{"compound": "C8H6S2", "space_group": "#14", "system": "+0.75% strain applied along the [001] axis", "method": "SCAN", "hole effective mass (harmonic mean over directions) [mₑ]": 4.848}
{"compound": "AlMnPd6", "space_group": "#123", "method": "HSE06", "remark": "doubtful", "ΔHf [eV per atom]": -0.63}
{"compound": "ordered Mg0.25Hg0.5Zn0.25Te", "space_group": "#160", "method": "MACE-MPA-0 (machine-learned potential)", "modulus of rigidity (Hill average) [GPa]": 14.47, "E_Hill [GPa]": 38.25, "elastic tensor component C11 [GPa]": 59.03, "elastic tensor component C12 [GPa]": 26.61, "elastic tensor component C13 [GPa]": 21.04, "elastic tensor component C33 [GPa]": 66.53}
{"compound": "MoAl5", "space_group": "R32", "method": "HSE06", "DOS within ~0.2 eV of EF [states/eV per atom]": 0.252, "modulus of rigidity (Hill average) [GPa]": 95.70, "E_Hill [GPa]": 230.2, "elastic tensor component C11 [GPa]": 231.1, "elastic tensor component C12 [GPa]": 52.44, "elastic tensor component C13 [GPa]": 79.02}
{"compound": "CuAu-ordered CuInS2", "system": "under biaxial strain of +1.6% in the (001) plane", "method": "rMS-RPBEl", "lowest photon energy hν with α ≥ 10 μm⁻¹ [eV]": 1.622, "reflectivity R(λ = 589 nm) [%]": 23.77, "refractive index at a wavelength of 589 nm": 2.680, "extinction coefficient at 589 nm": 0.720, "refractive index at a wavelength of 193 nm": 1.827, "extinction coefficient at 193 nm": 1.616, "measured": "unstrained CuInS2 (chalcopyrite, I-42d): refractive index 2.6"}
{"compound": "Ag2ZnSnS3Te", "space_group": "#8", "system": "Cm ordering, 67% unlike pairs", "method": "PBEsol", "ΔHf [eV per atom]": -0.28}
{"compound": "SnPtNi6", "space_group": "#123", "method": "MACE-MPA-0 (machine-learned potential)", "softest optical mode frequency at q = 0 (negative if unstable) [cm^-1]": 66.29}
{"compound": "CoPt2Ni5", "space_group": "#139", "system": "+1.5% strain applied along the [001] axis", "method": "WC", "net magnetic moment μ [μB per atom]": 0.71}
{"compound": "FeCuSbAsO6", "space_group": "R3", "method": "PBEsol", "lattice constant a [angstrom]": 5.385, "lattice parameter c [angstrom]": 13.97, "density [g cm⁻³]": 5.852, "average nearest-neighbor distance [angstrom]": 1.895}
{"compound": "ReNiSn", "space_group": "#215", "system": "at p = 10 GPa", "method": "r2SCAN", "lattice constant a [angstrom]": 5.757, "density [g cm⁻³]": 12.66, "average nearest-neighbor distance [angstrom]": 2.486, "minimum first-shell coordination distance d_min of Ni [angstrom]": 2.473, "longest center-to-vertex distance in the Ni coordination polyhedron [angstrom]": 2.513, "ΔV/V0 [%]": -5.303}
{"compound": "Sr2MgSe3", "space_group": "#164", "system": "fixed Sr2MgS3 cell", "method": "PBEsol", "hole effective mass (harmonic mean over directions) [mₑ]": 0.344, "modulus of rigidity (Hill average) [GPa]": 38.08, "E_Hill [GPa]": 99.14, "elastic tensor component C11 [GPa]": 126.9, "elastic tensor component C12 [GPa]": 53.65}
{"compound": "Nb3Mo2Cu", "space_group": "#123", "method": "HSE06", "remark": "without LO-TO splitting", "highest optical phonon frequency at Γ [cm^-1]": 252}
{"compound": "NiPt2AgAl4", "space_group": "#47", "method": "LDA", "remark": "doubtful: it includes the strain energy of another functional's geometry", "ΔHf [eV per atom]": -0.66}
{"compound": "In3BP2Sb2", "space_group": "#6", "method": "SevenNet-l3i5 (machine-learned potential)", "ΔHf [eV per atom]": 0.04}
{"compound": "LiCa2RuO6", "space_group": "I4/m", "system": "+1.6% uniaxial strain along [110]", "method": "r2SCAN", "lattice parameter c [angstrom]": 7.843, "density [g cm⁻³]": 4.266, "average nearest-neighbor distance [angstrom]": 1.990, "minimum first-shell coordination distance d_min of Ca [angstrom]": 2.395, "longest center-to-vertex distance in the Ca coordination polyhedron [angstrom]": 2.661, "mean strain normal to the load axis [%]": -0.436}
{"compound": "Ga5N2P2As", "space_group": "#44", "system": "-1% strain applied along the [010] axis", "method": "GW (G0W0 from r²SCAN)", "calculated E_gap [eV]": 1.35}
{"compound": "antiperovskite Y3TlC", "method": "r2SCAN", "ΔHf [eV per atom]": -0.69}
{"compound": "ordered In0.5Al0.5As", "space_group": "#156", "system": "under biaxial strain of -2% in the (11-20) plane", "method": "PET-OMAD-S (machine-learned potential)", "volume per atom [Å³ per atom]": 24.9}
{"compound": "GeSi2", "space_group": "#164", "method": "PET-OMat-S (machine-learned potential)", "volume per atom [Å³ per atom]": 21.4}
{"compound": "Hf2NbGa2", "space_group": "#127", "method": "HSE06", "elastic tensor component C33 [GPa]": 201.9, "elastic tensor component C44 [GPa]": 116.5, "Poisson's ratio (Voigt–Reuss–Hill average)": 0.232, "longitudinal sound velocity vl (polycrystalline) [km/s]": 5.015, "polycrystalline shear wave velocity [km/s]": 2.962, "Debye temperature from elastic wave velocities [K]": 369.9}
{"compound": "CoIn2Ni2", "space_group": "#107", "method": "PET-OMat-S (machine-learned potential)", "softest optical mode frequency at q = 0 (negative if unstable) [cm^-1]": 96.28}
{"compound": "UAs", "space_group": "#194", "system": "starting from the wurtzite structure", "method": "mTASK", "net magnetic moment μ [μB per atom]": 1.50}
{"compound": "Heusler NbCo2Al", "space_group": "Fm-3m", "system": "-1.5% uniaxial strain along [001], other dimensions held", "method": "vdW-DF2", "calculated E_gap [eV]": 0.00}
{"compound": "ordered Ga0.875Al0.125Te0.25Se0.75", "space_group": "#156", "system": "+1% strain applied along the [1-100] axis", "method": "rev-vdW-DF2", "volume per atom [Å³ per atom]": 26.5}
{"compound": "FeCoPd6", "space_group": "#123", "method": "PET-OMat-S (machine-learned potential)", "remark": "without LO-TO splitting", "highest optical phonon frequency at Γ [cm^-1]": 208}
{"compound": "La3Au2Sn4", "space_group": "#12", "method": "HSEsol+SOC", "calculated E_gap [eV]": 0.00}
{"compound": "ordered Ba2Sn0.75Ge0.25P2", "space_group": "#1", "system": "under biaxial strain of -1.6% in the (001) plane", "method": "PBEsol", "me* [mₑ]": 0.45}
{"compound": "Fe2Al", "space_group": "#164", "method": "LDA", "ΔHf [eV per atom]": -0.25}
{"compound": "Ba3SiSe", "space_group": "Imma", "method": "r2SCAN", "polycrystalline shear wave velocity [km/s]": 1.508, "Debye temperature from elastic wave velocities [K]": 143.2}
{"compound": "LaPtSbO6", "space_group": "#149", "system": "under biaxial strain of -0.8% in the (10-10) plane", "method": "B3LYP", "calculated E_gap [eV]": 4.50}
{"compound": "LiRhSi2O6", "space_group": "R3", "method": "CHGNet 0.3.0 (machine-learned potential)", "volume per atom [Å³ per atom]": 8.6}
{"compound": "InGa2B2Bi5", "space_group": "#160", "system": "under biaxial strain of +3.6% in the (0001) plane", "method": "PBEsol", "DOS within ~0.2 eV of EF [states/eV per atom]": 0.213, "avg. in-plane stress (+ = tension) [GPa]": 2.778}